Simulation summary

r2SCAN+rVV10 run on Ge(100)-(2×1), with one H on each dimer atom, band of the umbrella of CH3 bonded to N (2 modes per cell) at the reacting site after the step Ge-H* + SiMe3(NMe2) → Ge-NMe2* + SiHMe3, 1.3 nm² cell (remark: not checked against measurements; this method's intensities are noisy on Si and Ge, and weak ones by twofold or more; the product may have lower forms) finished: IR intensity per cell with the field normal to the surface = 4.3 km/mol
r2SCAN-D4//PBE0-D3(BJ) run on gas-phase reaction SbMe2(SH) → SbMe2 + SH (remark: not checked against measurements) finished: bond dissociation energy at 298 K (as an enthalpy) = 265.3 kJ mol⁻¹
PBEsol on r2SCAN+rVV10 geometries run on anatase-type TiO₂ with Ti-site co-doping by 1 Al and 1 Sb per 16 formula units, minimum-energy arrangement among those tried, cell and ions relaxed to zero stress, Pmm2, a ≤ b along the undistorted anatase axes (remark: this method missed its lab check) finished: ε_∞ along a = 6.38, ε^∞_bb = 6.34, high-frequency dielectric constant along c = 5.89
ωB97M-V//ωB97X-D3(BJ) run on gas-phase dissociative ionization e⁻ + TiMe2 → TiMe + CH3⁺ + 2 e⁻ (remark: not checked against measurements) finished: thermodynamic threshold (T = 0 K) = 12.45 eV
rev-vdW-DF2//r2SCAN+rVV10 run on hydroxylated (101) surface of α-cristobalite SiO₂, 4.9 OH nm⁻², all single silanols, reaction O-Hf(C5H5)(NMe2)2* → O-HfH(C5H5)(NMe2)* + MeN=CH2 (β-hydride elimination; following O-H* + HfCp(NMe2)3 → O-Hf(C5H5)(NMe2)2* + HNMe2; the grafted Hf is bonded to one O of the surface), 1.63 nm² simulation cell (remark: not checked against measurements) finished: reaction energy including product desorption = 2.25 eV, reaction energy to separated products at the most favourable site found = 2.20 eV, reaction energy ΔE before by-product desorption, products adsorbed = 1.57 eV, E_des of the gaseous product = 0.69 eV
PBEsol run on calcium ruthenium phosphide (CaRu₂P₂) [I4/mmm], structure optimized with r2SCAN finished: ρ₀λ product along a (constant mean free path approximation) = 21.6 ×10⁻¹⁶ Ω m², ρ₀λ product along c (constant mean free path approximation) = 14.1 ×10⁻¹⁶ Ω m², constant-mean-free-path ρλ (harmonic mean over the three principal axes) = 18.4 ×10⁻¹⁶ Ω m²
LC-ωPBE-D3(BJ)/SMD//B3LYP-D4 run on aqueous Si-C bond breaking by two HF etchant molecules in the SiF₃-CH₃ cluster model of low-k carbon-doped oxide, microsolvated by 3 additional H2O, c(preassociated etchant) = 1 mol/L, associative path (remark: this method missed its lab check; the change with temperature is unreliable) finished: log10 of the pseudo-first-order Eyring rate constant per bond in s⁻¹ at 80 °C and 1 mol/L preassociated etchant = -9.9
B2GP-PLYP-D3(BJ)//ωB97X-D3(BJ) run on gas-phase dissociative ionization e⁻ + Al(OMe)3 → Al(OMe)2 + OCH3⁺ (rearranged) + 2 e⁻ (remark: not checked against measurements) finished: thermodynamic threshold (T = 0 K) = 12.07 eV
scalar-relativistic r2SCAN run on palladium–lutetium neutral-atom pair in isolation, spin-polarized (unrestricted), lowest state found finished: expectation value of the total spin-squared operator S² at r = 0.35 Å = 0.75, expectation value of the total spin-squared operator S² at r = 0.4 Å = 0.75, expectation value of the total spin-squared operator S² at r = 0.45 Å = 3.76, expectation value of the total spin-squared operator S² at r = 0.5 Å = 3.75, expectation value of the total spin-squared operator S² at r = 0.6 Å = 3.75, expectation value of the total spin-squared operator S² at r = 0.7 Å = 3.75
PBEsol with a finer k-mesh on r2SCAN+rVV10 geometries run on shorted FeCAP made of (111)-oriented Pca21 HfO₂ and (0001)-oriented, tungsten-terminated WN electrodes, thickness 6 cation planes, NiAs-structured WN strained in plane to the ferroelectric, atomically sharp interfaces, monodomain, polarization with respect to the cubic fluorite phase (remark: the same calculation in r2SCAN+rVV10 missed its lab check; the electrode is strained by up to 5.0%; includes any change in the interface's bonding) finished: change in electron Schottky barrier height on polarization reversal (P away from minus toward the electrode) = -0.65 eV
RPBE//rev-vdW-DF2 run on ALD surface step SiH₄* + Cl* → SiH₃* + HCl* on Mo(110) with 5.3 nm⁻² of preadsorbed Cl, periodic surface cell of 1.12 square nanometres (remark: not checked against measurements; the layer rearranges into a higher form than its reference, and a lower one may exist; it may split as it lands; an adsorbed state may be short-lived) finished: ΔE of reaction with adsorbates at infinite separation = 1.14 eV
RPBE ΔSCF on r2SCAN+rVV10 geometries run on clean RuAl(110), surface Al atom (bonded to 6 Ru and 3 Al, and to Cl of the adsorbate; level with the adsorbate-free surface's top heavy atom) beside reacted HCl (split into Cl (on Al and Ru) and H (on Ru)), adsorbed at a surface density of 1.00 × 10¹⁴ per cm² (remark: its lab check passed, but had no case like this; its calibration, in a metal, may not carry over; other products may be lower) finished: aluminum 2p3/2 electron binding energy below the Fermi level after calibration against a single experimental peak = 72.35 eV